Simulation summary

DFT-r2SCAN gives the (20-23) surface plane of hexagonal ZrWGe4 (P6422, no. 181) a surface energy γ of 1.33 J/m2.